First-principles data

crystal	symmetry	method	remark	mixing enthalpy with respect to P21/c HfZrO<sub>4</sub> and P21/c TiZrO<sub>4</sub> [meV/atom]
ordered Hf<sub>0.25</sub>Ti<sub>0.25</sub>Zr<sub>0.5</sub>O<sub>2</sub>	No. 2	LAK	doubtful: the cell and its end members may not have kept one structure	7.372